First-principles data

r²SCAN+rVV10 run on MgSb4Se7 (C2/m) finished: elastic constant C46 = -0.5 GPa
r²SCAN run on Pd1 Pt1 Ti2 Zn4 (P-4m2) finished: N_3d(EF) of Ti in states/(eV·Ti atom) = 1.24, N_4d(EF) of Pd in states/(eV·Pd atom) = 0.10, N_5d(EF) of Pt in states/(eV·Pt atom) = 0.24, N_3d(EF) of Zn in states/(eV·Zn atom) = 0.013